Calculated properties

## amorphous In-Ga oxide (In:Ga = 2:1), O atom (bonded to 2 In and 1 Ga; 2.75 Å from the defect) at an O vacancy holding one H (charge -1; as H on metal; the missing O was bonded to 3 In and 1 Ga; nearest metals In at 1.9 Å, Ga at 2.1 Å, In at 2.1 Å, In at 2.6 Å and In at 3.3 Å)
LAK on r2SCAN geometries results
remark: such values missed their lab check; a learned potential made the glass; the structure isn't a minimum in HSE06; it may ionize in a larger cell; metals trap two of the electrons, and in HSE06 such forms are almost never as stable as charge +1
quadrupole coupling C_Q of ¹⁷O: 3.77 MHz

## reaction Cu(hfac)(vtms)* + H* → Cu(vtms)* + Hhfac* on Al-terminated θ-CuAl2(001) precovered with 13.7 H per nm², 1.83 nm² cell, Hhfac: hexafluoroacetylacetone (enol), hfac: hexafluoroacetylacetonate, vtms: vinyltrimethylsilane, SiC5H12
optB88-vdW//rev-vdW-DF2 results
remark: the same calculation in rev-vdW-DF2 missed its lab check on clean surfaces' barriers; the surface itself rearranges; the layer rearranges into a higher form than its reference, and a lower one may exist; it may split as it lands; may include a further rebuilding of the surface
activation barrier from the separately adsorbed reactants: 2.04 eV

## the gas-phase dissociation ZrCl4(AsH3) → ZrCl4 + AsH3
CCSD(T)//ωB97X-D3(BJ) results
remark: not checked against measurements
bond dissociation energy at 0 K: 0.27 eV

## quartz-type GeO2, vacancy–C complex (VO–CO), most stable configuration on the diffusion path
DFT-r2SCAN results
remark: a rival form or path lies close; not checked against measurements
relaxation volume (charge -2, Fermi level at the valence band top): -12.0 Å³
relaxation volume (charge -2, Fermi level at the conduction band bottom): -25.3 Å³

## Al(CH3)3Cl(a) → Al(CH3)2Cl(a) + CH3(a) on the ruthenium (0001) surface
harmonic transition-state theory on r2SCAN+rVV10//rev-vdW-DF2 results
remark: the same calculation in rev-vdW-DF2 missed its lab check on barriers
log10 of the backward rate constant in s⁻¹ (300 °C, per site at unit coverages): 11.7

## fluorine-terminated bixbyite-type In2O3(111) with a F surface density of 3.4 nm⁻², ligand transfer F* + AlH(CH3)2 → H* + AlF(CH3)2, which hands H to a top In atom (originally bonded to 3 O and 3 F), surface area of 1.78 nm² per cell
transition-state theory on RPBE//r2SCAN+rVV10 results
remark: r2SCAN+rVV10 missed its lab check on barriers; a higher saddle may lie on the way; a lower path may exist; the barrier may be largely the molecule's release from another site; the reagent may bind far more strongly at the surface's O
log10 of the rate constant of crossing the barrier in s⁻¹ (from the adsorbed state, 150 °C): 1.7
log10 of the rate constant of crossing the barrier in s⁻¹ (from the adsorbed state, 250 °C): 4.0
log10 of the rate constant of crossing the barrier in s⁻¹ (from the adsorbed state, 350 °C): 5.5

## HfSiO4 (amorphous), reaction Hf-O + CH3OH → Hf-OCH3 + H-O of one molecule with one Hf-O bond, bond selected as typical, Hf–O distance 2.02 Å, first shell of 6 O for the attacked Hf and 3 Hf for the leaving O, Hf–O–Hf angles involving the bond 113°, 147°
r2SCAN+rVV10 results
remark: a learned potential made the glass; other bonds change too; the attacked bond doesn't fully break
zero-point correction to the transition-state energy (relative to the free gas and the empty glass): 0.03 eV
zero-point correction to the reaction energy (from the free gas and the empty glass): 0.15 eV

## ZnO, Sn–Ag complex (SnZn–AgZn), charge +1, atom: O with 2 Zn at 1.94 Å, 1 Sn at 2.11 Å and 1 Ag at 2.28 Å, 2.1 Å from the defect
DFT-r2SCAN results
Bader charge of O (ground state): -1.26 e
change in the Bader charge of O (from the perfect crystal): 0.01 e